Computed values

InGaZnO4 (amorphous, low density, 4.75 g/cm³), O atom (bonded to 1 In, 1 Ga and 1 Zn; 2.90 Å from the defect) at an O vacancy holding one H (charge +1; as H on metal; the missing O was bonded to 2 In and 1 Ga; nearest metals Ga at 1.7 Å, In at 2.1 Å, Zn at 3.3 Å, In at 3.4 Å and In at 3.6 Å) | LAK on r2SCAN geometries (remark: such values missed their lab check; a learned potential made the glass; includes a lasting rearrangement of the glass) | ¹⁷O quadrupolar coupling constant C_Q 4.91 MHz